BLYP gives the barium scandium sulfide Ba2Sc2S5 [#46] (on the lattice of Ba2Lu2S5) a hole mass (harmonic mean over directions) of 0.507 m_e.
PBEsol gives the barium indium gallium oxide Ba2InGaO5 [#8] a hole mass (harmonic mean over directions) of 3.743 m_e.
N12-SX predicts that the potassium silver hydride K3AgH4 [#44] (remark: doubtful) has a hole mass (harmonic mean over directions) of 1.377 m_e.
r2SCAN gives silver(I) dicyanamide [#62] (at 8 GPa) a hole mass (harmonic mean over directions) of 2.565 m_e.
r²SCAN+D3(BJ) gives elemental bromine [#217] a hole mass (harmonic mean over directions) of 1.552 m_e.
HSE06 gives C5FeO5 [#15] (remark: doubtful) a hole mass (harmonic mean over directions) of 5.717 m_e.
TASK gives LiSe [Cmce] a hole mass (harmonic mean over directions) of 0.653 m_e.
PBEsol predicts that Ba3ZrTi2O9 [P-3m1] (remark: doubtful) has a hole mass (harmonic mean over directions) of 1.180 m_e.
PBEsol predicts that Mg7Se5Te2 [#160] has a hole mass (harmonic mean over directions) of 0.510 m_e.
LDA predicts that LiGaSe2 [Ibam] has a hole mass (harmonic mean over directions) of 0.456 m_e.
r2SCAN gives the magnesium nickel oxide Mg2NiO4 [#74] (remark: doubtful) a hole mass (harmonic mean over directions) of 2.072 m_e.
rSCAN gives the strontium bismuth tantalum oxide Sr2BiTaO6 [#38] (on the lattice of Ba2BiTaO6) a hole mass (harmonic mean over directions) of 0.730 m_e.